First-principles data

hybrid DFT (HSE06) gives Ba<sub>3</sub>Zn<sub>2</sub>Sn<sub>4</sub> (#12) (biaxially strained by +2% in the (001) plane, cell otherwise fixed) a computed energy band gap of 0.00 eV.
DD-RSH-CAM predicts that CsZnCoH6 (P312) (at 3 GPa) has a computed energy band gap of 4.51 eV.